Task: estimate the transition-state theory on HSE06-D3(BJ)//r2SCAN+rVV10 result for the reaction O-SbCl2* + H2S → O-SbCl(SH)* + HCl (co-reactant's ligand exchange; following O-H* + SbCl3 → O-SbCl2* + HCl; the grafted Sb is bonded to one O of the surface) on α-cristobalite SiO<sub>2</sub>(101) with 4.9 single Si-OH groups per nm² (periodic surface cell, 1.63 nm²) (remark: r2SCAN+rVV10 missed its lab check on barriers; a higher saddle may lie on the way; the products lie above the transition state).
Answer: log10 of the rate constant in s⁻¹ from the adsorbed state at 300 °C 5.2 and log10 of the rate constant in s⁻¹ from the adsorbed state at 400 °C 6.0